DFT results

Q: What does r2SCAN molecular dynamics give for one impact of a neutral 6.8 eV Xe atom on bare Pt(111) (incident at 45° from the normal, on a line that passes 0.97 Å from Pt at the top and 1.34 Å from Pt at the top, slab at 0 K, depths below the host's highest atom, negative above it) (remark: one trajectory, not a mean)?
A: The slab KE at t = 369.3 fs is 1.48 eV.

Task: estimate the r2SCAN molecular dynamics result for one impact of a neutral 50 eV Ar atom on clean Si(100) surface with the p(2×2) buckled-dimer reconstruction (normal incidence, aimed 0.1 Å from the topmost Si atom, impact parameters 0.10 Å to top-layer Si and 1.82 Å to Si lying 1.4 Å below the top, slab temperature 0 K, depth measured from the topmost host atom (negative above it)) (remark: one trajectory, not a mean).
Answer: slab KE at t = 0.8 fs 0.00 eV, slab KE at t = 5 fs 0.00 eV, slab KE at t = 9.2 fs 0.01 eV, slab KE at t = 13.5 fs 0.16 eV, slab KE at t = 18.1 fs 6.70 eV and slab KE at t = 19.2 fs 13.54 eV

Q: What does r2SCAN molecular dynamics give for one impact of a neutral 50 eV Ar atom on HfO<sub>2</sub>(-111) (monoclinic, clean surface) (normal impact, in-plane distance from the aim point 0.80 Å for O (depth 1.2 Å) and 1.59 Å for Hf (depth 1.2 Å), sample at 0 K, depths referenced to the topmost host atom, negative outward) (remark: one trajectory, not a mean)?
A: The slab KE at t = 25.2 fs is 11.88 eV, the slab KE at t = 30.4 fs is 18.48 eV, the slab KE at t = 79.3 fs is 18.65 eV, the slab KE at t = 173.9 fs is 18.66 eV, the slab KE at t = 244.6 fs is 16.40 eV and the slab KE at t = 384.7 fs is 14.80 eV.

Q: What does r2SCAN molecular dynamics give for one impact of a neutral 15 eV He atom on bare (100) face of W (target at 0 K, bombarded at normal incidence, line of incidence 1.41 and 1.74 Å from two W atoms in the top surface plane, depth zero at the highest host atom, negative on the vacuum side) (remark: one trajectory, not a mean)?
A: The slab KE at t = 84.8 fs is 0.67 eV.